Computed values

With ωB97M-V//ωB97X-D3(BJ), we obtain for gaseous PF3 (name: phosphorus trifluoride) (remark: not checked against measurements) a first adiabatic ionization energy of 11.40 eV. Calculations on gaseous CH3OCH2CH2OCH2 with ωB97M-V//ωB97X-D3(BJ) (remark: not checked against measurements) yield an adiabatic IE with rearrangement upon ionization of 6.13 eV. With ωB97M-V//ωB97X-D3(BJ), we obtain for gaseous W(CF3)F5 (name: pentafluoro(trifluoromethyl)tungsten) (remark: not checked against measurements) an adiabatic IE with rearrangement upon ionization of 9.14 eV, a vertical electron affinity (VEA) of 2.87 eV, an EA_adiab of 3.84 eV and an E(neutral) − E(anion) at the anion's equilibrium geometry of 4.47 eV. Calculations on gaseous CuCp(N2) (name: (cyclopentadienyl)(dinitrogen)copper) with B2GP-PLYP-D3(BJ)//ωB97X-D3(BJ) (remark: not checked against measurements; a structure keeps a stray imaginary mode) yield a first adiabatic ionization energy of 7.72 eV.